{"formula": "Ru2EuAs2", "sg": "I4/mmm, #139", "xc": "DFT-r2SCAN", "shear modulus [GPa]": 50}